Computed values

At the r²SCAN+U level, orthorhombic CoNdO3 shows a hole effective mass along a of 2.4 m₀, a b-axis hole effective mass of 3.7 m₀ and a hole effective mass along the c axis of 6.6 m₀.
According to r2SCAN meta-GGA, In4Pd3Rh (P4/mmm) has an avg. Bader vol. (Rh) of 18.4 Å³, an avg. Bader vol. (Pd) of 18.4 Å³ and an avg. Bader vol. (In) of 16.0 Å³.
At the r²SCAN+U level, CsYPuBr6 (P-31c) shows a calculated band gap of 0.90 eV.
According to r2SCAN meta-GGA, Zn2PtMgSr (Imm2) has a ρλ product along the least favorable axis of 20.5 ×10⁻¹⁶ Ω m².